{"formula": "amorphous In-Ga-Zn-O (In:Ga:Zn = 4:1:1)", "case": "O atom (bonded to 3 In and 1 Zn; 2.88 Å from the defect) at interstitial H (charge +1; as a hydroxyl; nearest metals Zn at 2.2 Å, Zn at 2.3 Å, In at 2.7 Å, In at 2.7 Å and In at 2.8 Å)", "xc": "HSE06 on r2SCAN geometries", "remark": "such values missed their lab check; a learned potential made the glass; includes a lasting rearrangement of the glass; the sign means little, as η is near 1", "C_Q (e²qQ/h) of ¹⁷O [MHz]": 2.06}
{"formula": "amorphous In-Ga-Zn-O (In:Ga:Zn = 1:3:6)", "case": "O atom (bonded to 1 Ga and 3 Zn; 3.10 Å from the defect) at an O vacancy (charge +2; the missing O was bonded to 1 In and 2 Zn; nearest metals In at 2.3 Å, Zn at 2.6 Å, Zn at 2.9 Å, Zn at 2.9 Å and Zn at 3.1 Å)", "xc": "HSE06 on r2SCAN geometries", "remark": "such values missed their lab check; a learned potential made the glass", "C_Q (e²qQ/h) of ¹⁷O [MHz]": 0.63}
{"formula": "amorphous In-Ga-Zn-O (In:Ga:Zn = 1:2:1)", "case": "O atom (bonded to 1 Ga and 3 Zn at 1.86 to 2.14 Å), non-defective cell, melt-quench realization 1", "xc": "r2SCAN with semicore states", "remark": "such values missed their lab check; a learned potential made the glass", "C_Q (e²qQ/h) of ¹⁷O [MHz]": -2.46}
{"formula": "amorphous InGaZnO4 of low density (4.75 g/cm³)", "case": "O atom (bonded to 2 In and 1 Zn; 3.18 Å from the defect) at an O vacancy holding one H (charge -1; as H on metal; the missing O was bonded to 1 In, 1 Ga and 1 Zn; nearest metals Zn at 1.6 Å, Ga at 2.0 Å, In at 2.5 Å, Ga at 3.2 Å and Zn at 3.7 Å)", "xc": "r2SCAN", "remark": "such values missed their lab check; a learned potential made the glass; metals trap two of the electrons, and in HSE06 such forms are almost never as stable as charge +1", "C_Q (e²qQ/h) of ¹⁷O [MHz]": 5.63, "quadrupolar asymmetry parameter ηQ": 0.42}
{"formula": "amorphous In-Ga-Zn-O (In:Ga:Zn = 10:1:1)", "case": "O atom (bonded to 4 In; 3.51 Å from the defect) at interstitial H (charge +1; as a hydroxyl; nearest metals Zn at 2.2 Å, In at 2.5 Å, In at 2.6 Å, In at 2.7 Å and In at 2.9 Å)", "xc": "r2SCAN", "remark": "such values missed their lab check; a learned potential made the glass", "C_Q (e²qQ/h) of ¹⁷O [MHz]": 0.97, "quadrupolar asymmetry parameter ηQ": 0.72}
{"formula": "amorphous In-Ga-Zn-O (In:Ga:Zn = 2:1:1)", "case": "O atom (bonded to 1 In and 2 Ga; 3.35 Å from the defect) at interstitial H (charge +1; as a hydroxyl; nearest metals Ga at 2.4 Å, In at 2.7 Å, In at 2.8 Å, Ga at 2.9 Å and Zn at 3.0 Å)", "xc": "r2SCAN", "remark": "such values missed their lab check; a learned potential made the glass", "C_Q (e²qQ/h) of ¹⁷O [MHz]": 6.11, "quadrupolar asymmetry parameter ηQ": 0.54}
{"formula": "amorphous In-Ga oxide (In:Ga = 2:1)", "case": "O atom (bonded to 2 In and 2 Ga; 3.44 Å from the defect) at an O vacancy holding one H (charge -1; as H on metal; the missing O was bonded to 2 In and 1 Ga; nearest metals In at 1.4 Å, In at 1.9 Å, Ga at 2.2 Å, In at 3.4 Å and In at 3.4 Å)", "xc": "HSE06 on r2SCAN geometries", "remark": "such values missed their lab check; a learned potential made the glass; metals trap two of the electrons, and in HSE06 such forms are almost never as stable as charge +1", "C_Q (e²qQ/h) of ¹⁷O [MHz]": 1.57}
{"formula": "amorphous Ga2O3", "case": "O atom (bonded to 3 Ga; 2.81 Å from the defect) at an O vacancy (charge 0; the missing O was bonded to 2 Ga; nearest metals Ga at 1.3 Å, Ga at 1.6 Å, Ga at 3.0 Å, Ga at 3.5 Å and Ga at 3.7 Å)", "xc": "LAK on r2SCAN geometries", "remark": "such values missed their lab check; a learned potential made the glass; includes a lasting rearrangement of the glass", "C_Q (e²qQ/h) of ¹⁷O [MHz]": 5.30}